DFT results

Hg4CdS5 in C2
functional: r2SCAN meta-GGA
density: 7.17 g/cm³
energy above competing phases: 25 meV/atom
cohesive energy: 2.10 eV/atom

Ce₂ScSi₂ in No. 127
functional: DFT (PBE)
density: 5.46 g/cm³
energy above competing phases: 15 meV/atom
cohesive energy: 5.04 eV/atom
states at Fermi level: 2.57 per eV per atom

Be₃GeTi₂ in No. 166
functional: r2SCAN meta-GGA
density: 4.53 g/cm³
energy above competing phases: 71 meV/atom
states at Fermi level: 0.36 per eV per atom

cadmium selenite (CdSeO₃) in No. 14
functional: r2SCAN meta-GGA
density: 5.03 g/cm³
energy above competing phases: -54 meV/atom
cohesive energy: 3.54 eV/atom